{"compound": "O(2×2)/Ru(0001) surface with hcp-site O at 1/4 ML coverage", "system": "surface Ru atom (bonded to H and 9 Ru, and to Si of the adsorbate; 1.1 Å below the adsorbate-free surface's top heavy atom) beside reacted SiHCl3 (split into Cl2Si (on O and Ru), H (on Ru) and Cl (on Ru)), coverage 0.99 per nm²", "method": "RPBE ΔSCF on r²SCAN+rVV10 geometries", "remark": "its lab check passed, but had no case like this; other products may be lower", "core-level Ru 3d5/2 binding energy (from the Fermi level, calibrated to one measured line) [eV]": 279.76, "core-level Ru 3d5/2 binding-energy shift (relative to the substrate's own line) [eV]": -0.24}
{"compound": "clean RuAl(110)", "system": "surface Ru atom (bonded to 6 Al and 4 Ru, and to C and O of the adsorbate; level with the adsorbate-free surface's top heavy atom) beside intact adsorbed hexafluoroacetylacetone (enol), coverage 1.00 per nm²", "method": "PBEsol ΔSCF on r²SCAN+rVV10 geometries", "remark": "its lab check passed, but had no case like this; its calibration, in a metal, may not carry over", "core-level Ru 3d5/2 binding energy (from the Fermi level, calibrated to one measured line) [eV]": 279.05}